Simulation summary

Within HSE06, a neutral Ti_Sr center in SrPbTi2O6 (space group No. 12) (40-atom cell) is found to have a theoretical largest spacing between adjacent energy levels near the Fermi level of 2.723 eV, a theoretical electronic gap between occupied and empty levels of 0.703 eV, a net spin magnetization integrated over the cell of 2 Bohr magnetons and a maximum local spin moment of 0.635 Bohr magnetons. In experiments on Pb0.5Sr0.5TiO3 (alloy), the optical gap is 3.55 eV (film).

A (001) film of PtN2 (about 12 Å thick) was studied in PBEsol, where its work function equals 5.03 eV.

the MgZrZn2(110) surface (space group No. 225) (11.5 Å film) was studied in r2SCAN, where its mean nearest-neighbour (NN) spacing equals 2.780 Å, its film thickness measured between the outermost atomic centers equals 9.671 Å and its shortest interatomic distance equals 2.710 Å.

Within optB88-vdW, Sn2Si5C (space group No. 6) is found to have a density of states within about 0.4 eV of the Fermi energy of 0.208 states/eV per atom.

Sn2SSe3 (space group P3m1) was studied in RS-DDH, where its theoretical largest spacing between adjacent energy levels near the Fermi level equals 1.233 eV and its theoretical electronic gap between occupied and empty levels equals 1.233 eV.

the Pb3S2Se(010) surface (space group No. 11) (6.3 Å film) was studied in r2SCAN, where its surface energy equals 0.49 J/m^2.

Sc3InAl4N8 (space group Pm) was studied in r²SCAN+D3(BJ)-ATM, where its formation enthalpy equals -1.51 eV/atom.

A Ge_Al center (site 1 of 4) in Mg3LaAl8 (space group No. 156) (4.17% Ge) was studied in r2SCAN (remark: doubtful: differences from other cells or methods may come from unequal k-meshes, smearings or other settings), where its unit-cell edge length a equals 5.538 Å, its lattice parameter c equals 8.814 Å and its ⟨dNN⟩ (dopant site, 6-fold coordination) equals 2.705 Å.